First-principles data

formula, functional, remark, ε(0)
amorphous Zn39In37Sn24 oxide, DFT (r2SCAN), a learned potential made the glass, 15.0